First-principles data

crystal, space group, system, functional, result
MoSSe, R3m, "sheet, 1 layer", rVV10, cleavage energy 0.46 J/m2
Cs2MgPbP2, No. 115, -, r2SCAN-L, D(E) averaged from about 0.4 eV below to about 0.4 eV above EF 0.200 states/eV per atom
Sc4Y4As4Bi3Sb, No. 160, -, DFT-PBEsol, average volume per atom 24.6 A^3/atom
MgCdS2, No. 156, "neutral point defect Mg_Cd (site 1 of 2), simulation box of 32 atoms", hybrid DFT (HSE06), computed max. energy gap near EF 3.034 eV; computed highest occupied to lowest unoccupied eigenvalue gap 3.034 eV